When the band of the antisymmetric N-H stretch of weakly hydrogen-bonded NH2 bonded to Si (mixed with the symmetric N-H stretch of hydrogen-bonded NH2 bonded to Si; one mode per cell) at the reacting site before the step N-H* + HfCl4 → N-HfCl3* + HCl on amorphous Si₃N₄ with 4.3 NH₂/nm² and 4.3 NH/nm² (1.2 nm² cell) is calculated with r2SCAN+rVV10 (remark: such values missed their lab check in r2SCAN+rVV10; one small patch, and a learned potential made the glass; rough for a hydrogen-bonded group), the anharmonicity-corrected wavenumber (Morse model) is 3354 cm^-1. We ran r2SCAN+rVV10 on the band of the O-H stretch of hydrogen-bonded OH bonded to Si (the higher in wavenumber of 2 such; one mode per cell) at the reacting site after the step (O)2Hf(NEtMe)2* + H2O → (O)2Hf(NEtMe)(OH)* + HNEtMe (earlier: Hf(NEtMe)4 binds at O-H and loses NEtMe as HNEtMe, then the grafted group loses NEtMe as HNEtMe to another O-H) on a-SiO₂ with 4.1 surface OH sites per nm² (1.5 nm² cell) (remark: such values missed their lab check in r2SCAN+rVV10; one small patch, and a learned potential made the glass; the product may have lower forms; rough for a hydrogen-bonded group) and found that its anharmonicity-corrected wavenumber (Morse model) is 3259 cm^-1.